Simulation summary

Y4PS3 (Pm-3m); DFT-PBE; D_calc: 4.661 g cm⁻³; mean distance to the closest neighbouring atom: 2.781 Å; cell length a: 5.561 Å; mean separation ⟨d⟩ between sulfur and its 6 closest neighbors: 2.781 Å; mean separation ⟨d⟩ between phosphorus and its 6 closest neighbors: 2.781 Å
WSeS, As_Se center in a sheet, 8.33% As; DFT-PBE; theoretical width of the largest electronic gap close to E_F: 1.656 eV; theoretical HOMO-LUMO energy gap ΔE_HL: 0.000 eV
NbW3Se8 (Pm); DFT (LDA) (remark: doubtful: it includes the strain energy of another functional's geometry); E_f: -0.57 eV/atom
Cs2LiAgCl4 (P4mm); PBE+D3(BJ); bulk modulus K: 19 GPa
B1 BaSe(0 0 1) surface, 10.0 Å film; DFT-r2SCAN; E_vac − E_VBM: 4.43 eV; vs measured: BaSe (cubic, Fm-3m): ionisation energy = 4.7 eV (298 K, photoelectric threshold)
Hf3Zr2TiN6(1 0 0) surface (C2/m), 9.5 Å film; DFT-PBE (remark: doubtful: it includes the strain energy of another functional's geometry); surface energy γ: 2.62 J/m2
KNaTaNbO6 (Pmmm); DFT-PBEsol; E_f: -2.67 eV/atom
NiAs-type ZrTe(11-20) surface, 7.4 Å film; DFT (LDA); near-Fermi-level density of states (DOS, window half-width ≈ 0.4 eV): 0.669 states/eV per atom
W3Ge2Si4(0 1 0) surface (Fmm2), 13.9 Å film; DFT-PBE; surface energy γ: 1.89 J/m2
zinc-blende SiC(1 1 0) surface, 10.8 Å film, hydrogen-capped; DFT-PBEsol; E_vac − E_VBM: 5.07 eV
L12 Pt3Mn (Pm-3m), (111) surface, 6.8 Å film; DFT-r2SCAN; net spin moment: 1.24 μ_B/atom
LiBC (P63/mmc), (11-20) surface, 6.9 Å film; PBE0@PBE; conduction band minimum below the vacuum level: 2.79 eV